First-principles data

Within VASP (PBE), Si-face 3C-SiC(111) terminated with 2/3 I and 1/3 NC (remark: counted from the hydrogen-terminated face) is found to have a change in surface stress of -9.32 N/m.